First-principles data

## Li₂SiS₃ (Cc)
GGA-PBEsol results
G_Hill: 15.91 GPa
VRH-averaged elastic modulus E: 41.81 GPa
highest Γ-point phonon frequency of the simulation cell: 586.5 cm^-1
VRH Poisson's ratio: 0.314
polycrystalline longitudinal sound velocity: 5.419 km/s
isotropic aggregate VS: 2.821 km/s